Relaxed structures from a DFT study of the etch step (*F)(*SbH)GaF2 → the surface without it + GaF3(g) (GaF3 leaving; once the site has reacted with 3 HF) on bare GaSb(110)

They can include metastable forms and reference structures, such as a clean host or a free molecule. Learned potentials proposed many of the starting structures, and made any amorphous part.

A slab (F2Ga30H2Sb30), relaxed in r2SCAN+rVV10 with the first 24 atoms held:
64
Lattice="12.9496 0 0 0 12.209 0 0 0 22.5" pbc="T T F"
Sb 2.157 4.775 6.002
Sb 6.475 4.777 6
Sb 10.793 4.775 6.002
Sb 2.159 10.876 6
Sb 6.475 10.875 6
Sb 10.791 10.876 6
Ga 0 3.484 6.759
Ga 4.317 3.487 6.758
Ga 8.633 3.487 6.758
Ga 0 9.585 6.756
Ga 4.316 9.586 6.758
Ga 8.633 9.586 6.758
Sb 0 1.48 8.437
Sb 4.318 1.482 8.436
Sb 8.632 1.482 8.436
Ga 2.156 6.043 8.356
Ga 6.475 6.041 8.355
Ga 10.794 6.043 8.356
Sb 0 7.59 8.443
Sb 4.316 7.584 8.438
Sb 8.634 7.584 8.438
Ga 2.16 12.147 8.351
Ga 6.475 12.145 8.352
Ga 10.789 12.147 8.351
Sb 2.148 10.608 10.506
Ga 4.304 3.022 10.631
Ga 8.627 3.008 10.604
Ga 12.921 3.053 10.56
Sb 2.153 4.572 10.573
Sb 6.48 4.559 10.585
Sb 10.767 4.582 10.6
Ga 8.641 9.135 10.61
Ga 12.91 9.127 10.584
Ga 4.372 9.17 10.557
Sb 6.497 10.733 10.626
Sb 10.784 10.698 10.595
Ga 2.098 12.204 12.573
Sb 12.919 1.546 12.7
Sb 0.037 7.517 12.696
Sb 4.415 7.56 12.652
Sb 4.197 1.532 12.825
Sb 8.598 1.504 12.8
Ga 2.257 6.023 12.799
Ga 6.578 6.011 12.816
Sb 8.718 7.569 12.768
Ga 10.778 12.19 12.811
Ga 6.386 0.001 12.883
Ga 10.847 5.94 12.914
H 5.624 3.423 14.349
Ga 12.73 9.447 14.408
Ga 4.56 9.467 14.398
Ga 8.639 9.591 14.429
Ga 8.755 3.523 14.485
Ga 0.228 3.345 14.642
Sb 2.163 10.565 14.711
Ga 3.233 2.676 15.083
Sb 6.499 4.687 15.119
Sb 2.182 5.046 15.212
Sb 10.77 10.931 15.206
Sb 10.939 4.669 15.276
Sb 6.518 10.919 15.254
F 1.421 1.961 15.554
H 2.19 11.642 16.02
F 4.138 1.827 16.345

A slab (F2Ga30H2Sb30), relaxed in r2SCAN+rVV10 with the first 24 atoms held:
64
Lattice="12.9496 0 0 0 12.209 0 0 0 22.5" pbc="T T F"
Sb 2.157 4.775 6.002
Sb 6.475 4.777 6
Sb 10.793 4.775 6.002
Sb 2.159 10.876 6
Sb 6.475 10.875 6
Sb 10.791 10.876 6
Ga 0 3.484 6.759
Ga 4.317 3.487 6.758
Ga 8.633 3.487 6.758
Ga 0 9.585 6.756
Ga 4.316 9.586 6.758
Ga 8.633 9.586 6.758
Sb 0 1.48 8.437
Sb 4.318 1.482 8.436
Sb 8.632 1.482 8.436
Ga 2.156 6.043 8.356
Ga 6.475 6.041 8.355
Ga 10.794 6.043 8.356
Sb 0 7.59 8.443
Sb 4.316 7.584 8.438
Sb 8.634 7.584 8.438
Ga 2.16 12.147 8.351
Ga 6.475 12.145 8.352
Ga 10.789 12.147 8.351
Sb 2.136 10.637 10.549
Ga 4.293 3.016 10.634
Ga 8.634 3.031 10.6
Ga 12.929 3.017 10.574
Sb 2.141 4.553 10.554
Sb 6.468 4.568 10.596
Sb 10.795 4.577 10.6
Ga 12.924 9.119 10.592
Ga 4.339 9.177 10.551
Ga 8.657 9.151 10.593
Sb 6.49 10.717 10.591
Sb 10.8 10.704 10.597
Sb 4.379 7.555 12.633
Ga 6.385 0.098 12.744
Sb 0.002 1.525 12.728
Sb 8.739 7.529 12.715
Sb 0.054 7.562 12.731
Ga 2.099 12.092 12.743
Sb 4.152 1.528 12.829
Sb 8.623 1.527 12.795
Ga 2.23 6.016 12.753
Ga 6.558 6.024 12.837
Ga 10.787 12.194 12.818
Ga 10.895 5.941 12.91
H 5.627 3.436 14.341
Ga 4.058 9.432 14.387
Ga 8.886 9.481 14.415
Ga 0.032 9.558 14.417
Ga 8.761 3.543 14.487
Ga 0.237 3.357 14.648
Sb 6.464 10.535 14.764
Ga 3.249 2.708 15.102
Sb 6.497 4.691 15.131
Sb 2.186 5.075 15.182
Sb 2.123 10.929 15.205
Sb 10.871 10.928 15.207
Sb 10.946 4.684 15.278
F 1.438 2.008 15.597
H 6.469 11.566 16.114
F 4.193 1.902 16.362

A slab (F2Ga30H2Sb30), relaxed in r2SCAN+rVV10 with the first 24 atoms held:
64
Lattice="12.9496 0 0 0 12.209 0 0 0 25" pbc="T T F"
Sb 2.157 4.775 6.002
Sb 6.475 4.777 6
Sb 10.793 4.775 6.002
Sb 2.159 10.876 6
Sb 6.475 10.875 6.001
Sb 10.791 10.876 6
Ga 0 3.484 6.759
Ga 4.317 3.487 6.758
Ga 8.633 3.487 6.758
Ga 0 9.585 6.756
Ga 4.316 9.586 6.758
Ga 8.633 9.586 6.758
Sb 0 1.48 8.437
Sb 4.318 1.482 8.436
Sb 8.632 1.482 8.436
Ga 2.156 6.043 8.356
Ga 6.475 6.041 8.355
Ga 10.794 6.043 8.356
Sb 0 7.59 8.443
Sb 4.316 7.584 8.438
Sb 8.634 7.584 8.438
Ga 2.16 12.147 8.351
Ga 6.475 12.145 8.352
Ga 10.789 12.147 8.351
Sb 2.147 10.608 10.506
Ga 4.304 3.022 10.631
Ga 8.627 3.008 10.604
Ga 12.92 3.052 10.56
Sb 2.153 4.572 10.573
Sb 6.479 4.56 10.585
Sb 10.767 4.582 10.6
Ga 8.641 9.135 10.61
Ga 12.91 9.127 10.584
Ga 4.372 9.169 10.557
Sb 6.497 10.734 10.626
Sb 10.784 10.698 10.595
Ga 2.098 12.204 12.572
Sb 12.919 1.547 12.701
Sb 0.038 7.517 12.696
Sb 4.415 7.56 12.652
Sb 4.197 1.532 12.825
Sb 8.6 1.504 12.799
Ga 2.258 6.023 12.8
Ga 6.579 6.011 12.816
Sb 8.718 7.57 12.768
Ga 10.779 12.189 12.811
Ga 6.387 0.002 12.884
Ga 10.847 5.94 12.914
H 5.626 3.421 14.35
Ga 12.729 9.447 14.408
Ga 4.56 9.467 14.399
Ga 8.639 9.591 14.429
Ga 8.758 3.523 14.485
Ga 0.229 3.346 14.643
Sb 2.163 10.564 14.711
Ga 3.233 2.674 15.084
Sb 6.501 4.686 15.119
Sb 2.184 5.046 15.213
Sb 10.77 10.931 15.206
Sb 10.94 4.672 15.277
Sb 6.519 10.92 15.255
F 1.419 1.962 15.556
H 2.19 11.642 16.019
F 4.136 1.823 16.344

A slab (F3Ga30H3Sb30), relaxed in r2SCAN+rVV10 with the first 24 atoms held:
66
Lattice="12.9496 0 0 0 12.209 0 0 0 25" pbc="T T F"
Sb 2.157 4.775 6.002
Sb 6.475 4.777 6
Sb 10.793 4.775 6.002
Sb 2.159 10.876 6
Sb 6.475 10.875 6.001
Sb 10.791 10.876 6
Ga 0 3.484 6.759
Ga 4.317 3.487 6.758
Ga 8.633 3.487 6.758
Ga 0 9.585 6.756
Ga 4.316 9.586 6.758
Ga 8.633 9.586 6.758
Sb 0 1.48 8.437
Sb 4.318 1.482 8.436
Sb 8.632 1.482 8.436
Ga 2.156 6.043 8.356
Ga 6.475 6.041 8.355
Ga 10.794 6.043 8.356
Sb 0 7.59 8.443
Sb 4.316 7.584 8.438
Sb 8.634 7.584 8.438
Ga 2.16 12.147 8.351
Ga 6.475 12.145 8.352
Ga 10.789 12.147 8.351
Ga 4.343 3.06 10.544
Ga 8.639 3.006 10.602
Ga 12.934 3.021 10.599
Sb 2.162 4.551 10.576
Sb 6.506 4.579 10.591
Sb 10.78 4.569 10.591
Ga 8.651 9.145 10.585
Ga 12.921 9.132 10.6
Ga 4.309 9.169 10.573
Sb 2.125 10.689 10.583
Sb 6.488 10.675 10.58
Sb 10.79 10.715 10.61
Sb 4.323 1.419 12.592
Ga 2.075 0.06 12.738
Sb 0.027 7.46 12.678
Sb 4.355 7.544 12.667
Sb 8.667 7.595 12.729
Sb 8.612 1.499 12.797
Sb 12.907 1.632 12.836
Ga 6.532 6.035 12.83
Ga 6.485 12.118 12.812
Ga 2.247 5.921 12.857
Ga 10.775 5.975 12.867
Ga 10.818 12.196 12.851
H 4.392 2.53 13.868
Ga 12.707 9.375 14.394
Ga 4.525 9.454 14.413
Ga 8.628 9.584 14.424
Ga 8.526 3.526 14.477
H 5.238 3.72 14.63
Ga 12.83 3.489 14.784
Sb 2.119 10.526 14.772
Sb 6.398 4.844 15.209
Sb 6.5 10.918 15.225
Sb 10.77 10.887 15.216
Sb 10.629 4.814 15.254
Sb 1.853 5.171 15.328
F 3.141 1.354 15.505
F 0.54 2.287 16.185
H 2.063 11.466 16.175
Ga 2.445 2.816 16.264
F 2.816 2.716 17.975

A slab (F3Ga30H3Sb30), relaxed in r2SCAN+rVV10 with the first 24 atoms held:
66
Lattice="12.9496 0 0 0 12.209 0 0 0 25" pbc="T T F"
Sb 2.157 4.775 6.002
Sb 6.475 4.777 6
Sb 10.793 4.775 6.002
Sb 2.159 10.876 6
Sb 6.475 10.875 6.001
Sb 10.791 10.876 6
Ga 0 3.484 6.759
Ga 4.317 3.487 6.758
Ga 8.633 3.487 6.758
Ga 0 9.585 6.756
Ga 4.316 9.586 6.758
Ga 8.633 9.586 6.758
Sb 0 1.48 8.437
Sb 4.318 1.482 8.436
Sb 8.632 1.482 8.436
Ga 2.156 6.043 8.356
Ga 6.475 6.041 8.355
Ga 10.794 6.043 8.356
Sb 0 7.59 8.443
Sb 4.316 7.584 8.438
Sb 8.634 7.584 8.438
Ga 2.16 12.147 8.351
Ga 6.475 12.145 8.352
Ga 10.789 12.147 8.351
Sb 2.199 4.505 10.53
Ga 4.352 9.195 10.542
Ga 8.619 3.008 10.607
Ga 12.926 3.032 10.597
Sb 6.461 4.544 10.57
Sb 10.769 4.562 10.586
Ga 8.617 9.145 10.59
Ga 12.93 9.158 10.578
Sb 2.154 10.676 10.564
Sb 6.488 10.74 10.615
Sb 10.77 10.691 10.592
Ga 4.35 2.908 10.688
Ga 2.254 0.104 12.647
Ga 2.262 6.167 12.569
Sb 12.928 1.481 12.729
Sb 12.93 7.52 12.69
Sb 4.454 7.602 12.666
Sb 8.67 7.589 12.742
Ga 6.302 0.06 12.826
Sb 8.578 1.488 12.792
Ga 6.567 5.974 12.81
Ga 10.762 12.168 12.812
Ga 10.775 5.954 12.859
Sb 4.261 1.734 13.035
Ga 12.731 9.449 14.41
Ga 4.542 9.496 14.442
Ga 8.61 9.595 14.419
H 5.43 3.539 14.534
Ga 8.634 3.51 14.472
Ga 12.82 3.287 14.626
Sb 2.145 10.574 14.72
Sb 2.088 4.75 14.845
Sb 6.457 4.767 15.173
Sb 10.752 10.909 15.205
Sb 6.513 10.96 15.215
Sb 10.768 4.77 15.25
H 1.416 5.906 15.906
H 2.111 11.544 16.105
F 3.35 1.384 16.221
F 0.576 2.218 16.176
Ga 2.363 2.8 16.556
F 2.355 3.272 18.235

A slab (Ga29H3Sb30), relaxed in r2SCAN+rVV10 with the first 24 atoms held:
62
Lattice="12.9496 0 0 0 12.209 0 0 0 25" pbc="T T F"
Sb 2.157 4.775 6.002
Sb 6.475 4.777 6
Sb 10.793 4.775 6.002
Sb 2.159 10.876 6
Sb 6.475 10.875 6.001
Sb 10.791 10.876 6
Ga 0 3.484 6.759
Ga 4.317 3.487 6.758
Ga 8.633 3.487 6.758
Ga 0 9.585 6.756
Ga 4.316 9.586 6.758
Ga 8.633 9.586 6.758
Sb 0 1.48 8.437
Sb 4.318 1.482 8.436
Sb 8.632 1.482 8.436
Ga 2.156 6.043 8.356
Ga 6.475 6.041 8.355
Ga 10.794 6.043 8.356
Sb 0 7.59 8.443
Sb 4.316 7.584 8.438
Sb 8.634 7.584 8.438
Ga 2.16 12.147 8.351
Ga 6.475 12.145 8.352
Ga 10.789 12.147 8.351
Sb 2.162 10.666 10.545
Ga 0.002 3.044 10.587
Ga 8.621 3.016 10.6
Sb 2.194 4.543 10.563
Sb 6.459 4.542 10.57
Sb 10.778 4.562 10.578
Ga 4.341 9.153 10.574
Ga 8.621 9.159 10.579
Ga 12.938 9.159 10.574
Sb 6.474 10.721 10.609
Sb 10.782 10.695 10.59
Ga 4.327 2.926 10.688
Ga 2.273 0.1 12.611
Sb 0.002 1.488 12.741
Sb 0.02 7.535 12.675
Sb 4.356 7.518 12.679
Sb 8.642 7.6 12.723
Ga 6.316 0.05 12.804
Sb 8.59 1.49 12.781
Ga 2.181 5.973 12.804
Ga 6.537 5.986 12.801
Ga 10.788 6.032 12.797
Ga 10.772 12.184 12.802
Sb 4.279 1.72 13.033
Ga 0.005 3.516 14.398
Ga 8.711 3.533 14.426
Ga 4.562 9.445 14.397
Ga 12.728 9.455 14.395
Ga 8.622 9.593 14.409
H 5.538 3.497 14.542
Sb 2.168 10.563 14.684
Sb 2.3 4.566 15.062
Sb 6.531 4.76 15.158
Sb 10.844 4.814 15.177
Sb 6.509 10.934 15.189
Sb 10.755 10.918 15.196
H 1.452 5.849 15.851
H 2.171 11.598 16.035
